DD-PBE0 on HSE06 geometries gives the C-N pair ($\mathrm{C_{O}}$–$\mathrm{N_{O}}$) in α-Al$_2$O$_3$ in R-3c (charge 0, spin 1/2, about C1 symmetry, nucleus: Al with 5 O at 1.85 to 2.06 Å, 2.38 Å from the atom with the most spin) a ²⁷Al C$_Q$ of -6.30 MHz and an integrated spin magnetization in the atom's Voronoi volume of 0.056 electrons.